| Formula | Space group | System | Method | Work function [eV] |
|---|---|---|---|---|
| BaLaPd4Sn2 | P-6m2 | (10-10) surface, ending in 2 Sn over LaPd2 | DFT (r2SCAN) | 4.45 |
| Heusler Rh2CuSn | Fm-3m | (111) surface, ending in Cu over Rh | DFT (r2SCAN) | 4.43 |